DFT results

[HSE06] rhombohedral AlLaO3, Sr on the La site: (+1/0) level relative to the valence band maximum = 0.11 eV, (+1/0) level's depth below the conduction band minimum = 5.36 eV, (0/−1) level relative to the valence band maximum = 0.22 eV, (0/−1) level's depth below the conduction band minimum = 5.24 eV
[HSE06] Na4HgP2 (R-3m), C on P's site: (+1/0) level relative to the valence band maximum = 0.41 eV, (+1/0) level's depth below the conduction band minimum = 1.17 eV, (0/−1) level relative to the valence band maximum = 1.09 eV, (0/−1) level's depth below the conduction band minimum = 0.49 eV
[DD-RSH-CAM] CaP4O11 (Cmce), O vacancy, site 16g at 0.13 0.15 0.6 (remark: further charges may be stable): (+2/0) level relative to the valence band maximum = 3.68 eV, (+2/0) level's depth below the conduction band minimum = 7.15 eV
[HSE06] PtSiSb (Pbca, no. 61), Si vacancy (remark: further charges may be stable): (0/−1) level relative to the valence band maximum = 0.22 eV, (0/−1) level's depth below the conduction band minimum = 0.16 eV
[DD-RSH-CAM] In4CdAs4S (R3m, no. 160), As vacancy, site 3a at 0 0 0.95: (+1/0) level relative to the valence band maximum = 0.56 eV, (+1/0) level's depth below the conduction band minimum = 0.00 eV
[r2SCAN with HSE06 band edges] Sr2NF (Fd-3m, no. 227), O on the F site (remark: further charges may be stable): (0/−1) level relative to the valence band maximum = 0.75 eV, (0/−1) level's depth below the conduction band minimum = 1.70 eV
[HSE06] Bi2PdRuHf2 (I-42d, no. 122), Hf vacancy (remark: further charges may be stable): (−1/−2) level relative to the valence band maximum = 0.07 eV, (−1/−2) level's depth below the conduction band minimum = 0.48 eV, (−2/−3) level relative to the valence band maximum = 0.38 eV, (−2/−3) level's depth below the conduction band minimum = 0.17 eV, (−3/−4) level relative to the valence band maximum = 0.42 eV, (−3/−4) level's depth below the conduction band minimum = 0.13 eV
[HSE06] Zn2SrAs2 (P-3m1, no. 164), native As interstitial (remark: further charges may be stable): (+1/−1) level relative to the valence band maximum = 0.59 eV, (+1/−1) level's depth below the conduction band minimum = 0.56 eV
[HSE06] Ge3TeSe2 (P3m1, no. 156), Co on the Ge site, site 1b at 1/3 2/3 0.32: (0/−1) level relative to the valence band maximum = 0.35 eV, (0/−1) level's depth below the conduction band minimum = 0.35 eV
[DD-RSH-CAM] V2O5 (Cc), O vacancy, site 4a at 0.52 0.16 0.02 (remark: further charges may be stable): (+2/+1) level relative to the valence band maximum = 1.48 eV
[r2SCAN with HSE06 band edges] ZrBaN2 (P4/nmm, no. 129), Zr antisite on the Ba site (remark: further charges may be stable): (+1/0) level relative to the valence band maximum = 2.06 eV
[DD-RSH-CAM] BaLiAs (P-6m2, no. 187), Li antisite on the Ba site (remark: further charges may be stable): (+3/−1) level relative to the valence band maximum = 0.12 eV, (+3/−1) level's depth below the conduction band minimum = 1.22 eV